First-principles data

At the TASK on r2SCAN+rVV10 geometries level, an orthorhombic (Pca2_1) Hf0.5Zr0.5O2(001) ferroelectric capacitor with Ta-terminated TaN(111) electrodes at zero bias (8 cation planes thick, ordered alloy, rock-salt TaN strained to fit the film, abrupt single-domain model, polarization counted from cubic fluorite, with 1 O removed for each outermost cation at its top interface, polarized toward the top interface) (remark: the same calculation in HSE06 missed its lab check; an electrode reconstructed) shows an electron barrier height for polarization directed away from the interface of 1.21 eV, an E_C − E_F at the interface that the polarisation points towards of 0.60 eV, a Schottky barrier for holes Φ_Bp (P away from the contact) of 4.11 eV and a hole Schottky barrier height with polarization pointing toward the interface of 4.72 eV.

At the TASK on r2SCAN+rVV10 geometries level, a ferroelectric Pca2_1 Hf0.5Zr0.5O2(001) film sandwiched between W(110) electrodes under short-circuit conditions (thickness 8 cation planes, ordered alloy, bcc W electrodes strained onto the film, abrupt single-domain, P with respect to cubic fluorite, top interface with its first electrode layer replaced by Pt, P directed toward the top) (remark: the same calculation in HSE06 missed its lab check; an electrode reconstructed) shows an electron barrier height for polarization directed away from the interface of 2.11 eV, an E_C − E_F at the interface that the polarisation points towards of 3.59 eV, a Schottky barrier for holes Φ_Bp (P away from the contact) of 3.29 eV and a hole Schottky barrier height with polarization pointing toward the interface of 1.81 eV.

According to RPBE on r2SCAN+rVV10 geometries, a short-circuited ZrN(111)/ZnO(0001)/ZrN(111) capacitor with a wurtzite film and Zr-terminated electrodes (8 cation layers thick, rock-salt ZrN strained to match the film, single domain) (remark: the same calculation in HSE06 missed its lab check; an interface reacted; sensitive to the k-mesh; a band edge is near the Fermi level in r2SCAN+rVV10, so carriers may spill into the film) has an electron barrier height for polarization directed away from the interface of -0.24 eV, an E_C − E_F at the interface that the polarisation points towards of -0.28 eV, a Schottky barrier for holes Φ_Bp (P away from the contact) of 1.16 eV and a hole Schottky barrier height with polarization pointing toward the interface of 1.19 eV.

At the r2SCAN+rVV10 level, a ferroelectric Pca2_1 Hf0.5Zr0.5O2(001) film sandwiched between Mo(110) electrodes under short-circuit conditions (8 cation planes thick, ordered alloy, bcc Mo strained to fit the film, abrupt single-domain model, polarization counted from cubic fluorite, with Mo in place of all the outermost cations and 1 O added for each outermost cation at its top interface, polarized away from the top interface) (remark: the same calculation in HSE06 missed its lab check; sensitive to spin; the film became distorted at an interface) shows an electron barrier height for polarization directed away from the interface of 2.73 eV, an E_C − E_F at the interface that the polarisation points towards of 1.42 eV, a Schottky barrier for holes Φ_Bp (P away from the contact) of 1.89 eV and a hole Schottky barrier height with polarization pointing toward the interface of 3.20 eV.